First-principles data

r²SCAN+rVV10 run on Tc(NH3)2O(OH)2 in C2 finished: magnetic moment = 0.0 μ_B/atom
DFT-r2SCAN run on SrSnC in Cmce finished: magnetic moment = 0.0 μ_B/atom
r²SCAN+U run on Cu3Al2CrO6 in C2/m finished: magnetic moment = 0.0 μ_B/atom
DFT-r2SCAN run on RaSnWO6 in Pc finished: magnetic moment = 0.0 μ_B/atom
DFT-r2SCAN run on La2Cr2B3 in Cmm2 finished: magnetic moment = 0.0 μ_B/atom
r²SCAN+rVV10 run on W7Se10S12 in P1 finished: magnetic moment = 0.0 μ_B/atom
DFT-r2SCAN run on ZrNb3Mn8 in Cm finished: magnetic moment = 0.0 μ_B/atom
DFT-r2SCAN run on TaMo2C2 in P-3m1 finished: magnetic moment = 0.0 μ_B/atom